crystal & symmetry & theory & remark & result \\
\hline
Zr6PtIn & Pm-3 & DFT-PBEsol & without LO-TO splitting & top optical phonon 236 cm-1 \\
BaSr2Ga3Sn3H3 & R3 & DFT-PBEsol & - & bulk modulus 43 GPa \\